First-principles data

Within PBE+D3, BaIn2 (P4/nmm) (remark: without LO-TO splitting) is found to have a highest-frequency Γ mode without LO–TO splitting of 125 cm^-1.

Within SevenNet-l3i5 (machine-learned potential), Sc6BiSb (P-6m2) is found to have a V/N of 23.3 A^3/atom.

Within MACE-MPA-0+D3(BJ) (machine-learned potential), ZrSSe (P3m1) is found to have a V/N of 23.4 A^3/atom.

Within r2SCAN, B2 AgMg (Pm-3m) is found to have a bulk elastic modulus of 72 GPa. Experimentally, AgMg (Pm-3m) has a bulk modulus of 65.5 GPa (beta', single crystal, 300 K, from single-crystal elastic constants).

Within PBEsol, a sheet of Ge2SSe is found to have a CBM depth below vacuum of 3.38 eV.

Within PBEsol, NiZn2O3 (Cm) (remark: not the ground state) is found to have a maximum site-projected spin moment of 1.316 μ_B.

Sr2ZrSnO6 (I4/m) (-2% biaxial strain in the (110) plane) was studied in HSE06, where its theoretical band gap E_g equals 6.22 eV.

auricupride (Cu3Au) was studied in revPBE, where its D(E) averaged from about 0.2 eV below to about 0.2 eV above E_F equals 0.279 states/eV per atom.

HfCr2 (Fd-3m) was studied in r2SCAN, where its N(E_F) equals 0.541 states/eV per atom.

Within PBEsol, Zr3TiO8 (I-42m) (remark: doubtful) is found to have a conduction-band effective mass of 2.75 mₑ.

ordered Cd0.75Zn0.25Te (Cm) (+1.5% biaxial strain in the (001) plane) was studied in LDA, where its conduction-band effective mass equals 0.06 mₑ.

KLiTa2O6 (C2) was studied in LDA (remark: doubtful), where its conduction-band effective mass equals 2.11 mₑ.

Within PBE, an ultrathin sheet of Zr3Se5S is found to have a conduction-band effective mass of 0.39 mₑ.

Within PBEsol+D3(BJ), InGaPSb (Pmm2) (+2.4% biaxial strain in the (100) plane) is found to have a V/N of 26.9 A^3/atom.

Within PBE+U, CoZr3O4F6 (Fm-3m) is found to have an enthalpy of formation of -3.53 eV/atom.

LiCu2NiF7 (C2/c) was studied in r2SCAN, where its maximum site-projected spin moment equals 1.750 μ_B.